DFT results

Crystal, Space group, Functional, Average volume per atom [A^3/atom]
Pt8AgPd3Ge4, #8, r2SCAN, 15.4
Pt4PdNi5, P4/mmm, PBEsol, 12.8
Mn4Rh3AuSb4, #215, PBEsol, 18.7
Fe2NiSn3, #65, PBEsol, 16.9
HfNiP, #194, r2SCAN, 14.3
CdZnHg2Se3Te, #8, PBEsol, 28.4
Ta5Rh4Pd, #123, PET-OMat-S (machine-learned potential), 16.0
Ru4Ga, I4/m, r2SCAN, 13.7